First-principles data

a search for hops corrected in HSE06 (with a learned potential, which alone relaxed some or all structures) predicts that Li3BiBr6 (C2) (remark: here with no correction for the supercell's size) has an activation energy for bromine migration by the vacancy mechanism along the most favourable path, calculated with HSE06 of 0.318 eV.